First-principles data

compound	system	functional	remark	result
polar o-Hf0.5Zr0.5O2 with 3.12% of the cations replaced by Be and 1.56% of the O sites left vacant as compensation	(111) film at 0% biaxial strain, one quasi-random Zr16Hf15BeO63 cell	HSE06 on r2SCAN+rVV10 geometries	not checked against measurements	calculated VBM–CBM gap (counting any defect levels) 5.44 eV
polar o-HfO2 with 18.8% of the cations replaced by Dy and 4.69% of the O sites left vacant as compensation	stress-free, one quasi-random Hf26Dy6O61 cell	HSE06 on r2SCAN+rVV10 geometries	not checked against measurements; the polar phase is strongly distorted; 4f levels left out	calculated VBM–CBM gap (counting any defect levels) 5.52 eV
polar orthorhombic (Pca21) ZrO2 with Ca on 3.12% of the cation sites and compensating vacancies on 1.56% of the O sites	(001) film at 0% biaxial strain, one quasi-random Zr31CaO63 cell, lowest unconstrained path found for polarization reversal in 32 formula units	HSE06 on r2SCAN+rVV10 geometries	-	calculated VBM–CBM gap (at the transition state) 5.49 eV
orthorhombic antipolar Hf0.5Zr0.5O2 (space group No. 61, Pbca) containing lanthanum on 6.25% of its cation sites and charge-balancing oxygen vacancies on 1.56% of its O sites	clamped to the polar phase's (111) plane at +2% biaxial strain, in its own lowest orientation, one quasi-random Hf15Zr15La2O63 cell	DFT-r2SCAN	not checked against measurements	calculated VBM–CBM gap (counting any defect levels) 4.31 eV